| crystal | symmetry | system | theory | remark | isotropic hyperfine parameter a(⁶⁹Ga) [MHz] | b(⁶⁹Ga) (axial hf term, A∥ = a + 2b) [MHz] |
|---|---|---|---|---|---|---|
| wurtzite GaN | #186 | complex formed by Zn replacing Ga and a Ga vacancy, charge -1, spin 3/2, about C1 symmetry, nucleus: Ga with 4 N at 1.93 to 1.95 Å, 5.16 Å from the atom with the most spin | PBEsol on HSE06 geometries | the isotropic part lacks core polarization | -28.1 | 1.05 |
| β-Ga2O3 | - | Re replacing Ga, charge +1, spin 3/2, on the Ga site with 6 O at a mean 2.00 Å, about Cs symmetry, nucleus: Ga with 6 O at 1.91 to 2.14 Å, 3.15 Å from the atom with the most spin, mean of 2 alike | PBEsol on HSE06 geometries | the isotropic part lacks core polarization | 55.8 | 1.19 |
| zinc-blende GaP | - | complex formed by Te replacing P and the H interstitial, charge +1, spin 1/2, about Cs symmetry, nucleus: Ga with 4 P at 2.36 to 2.62 Å, with the most spin | PBEsol on HSE06 geometries | this charge is never the stable one; the isotropic part lacks core polarization | 1076 | 54.7 |
| zinc-blende GaAs | #216 | Au replacing Ga, charge 0, spin 1, about C3v symmetry, nucleus: Ga with 4 As at 2.43 to 2.45 Å, 4.12 Å from the atom with the most spin, mean of 3 alike | DD-PBE0 on HSE06 geometries | the ground state is unsure; sensitive to the k-mesh; rough, as it's sensitive to the k-mesh; the isotropic part lacks core polarization | -14.3 | -0.32 |